amorphous SiO2 with 4.1×10¹⁴ OH/cm², reaction O-H* + Si(OH)(OtBu)3 → O-Si(OH)(OtBu)2* + tBuOH (Si(OH)(OtBu)3 = tris(tert-butoxy)(hydroxy)silane), 1.45 nm² cell, gas at 10 Pa / transition-state theory on rev-vdW-DF2//r2SCAN+rVV10 (remark: this method missed its lab check on sticking probabilities; one patch of a glass that a learned potential made; the slab has a lower form; with estimated vibrations) / log10(k/s⁻¹) from the adsorbed state at 250 °C: -1.8